- Cs2KLuSb2 (Ibam): r2SCAN+rVV10 theoretical band gap 1.7 eV
- Ca3Hf2N6Zr (C2/m): GW (G0W0 from r2SCAN) theoretical band gap 1.6 eV
- AlCa2ClO3 (P4/nmm): hybrid DFT (HSE06) theoretical band gap 5.7 eV
- SrV2(PO4)2·2H2O (C2/m): hybrid DFT (HSE06) theoretical band gap 4.0 eV